Computed values

[a learned potential, on a structure that it relaxed and DFT didn't] TiAl3-type Pd3Ta, partner: sapphire(0001): Wad on sapphire(0001) (relaxed and evaluated with an ML potential, no DFT relaxation) = 1.55 J m⁻², MLIP wetting ratio on sapphire(0001) (MLIP-relaxed structure, no DFT relaxation) = 0.32, energy of the interface with α-alumina(0001), calculated and optimised with a machine-learning interatomic potential without DFT relaxation = 2.86 J m⁻²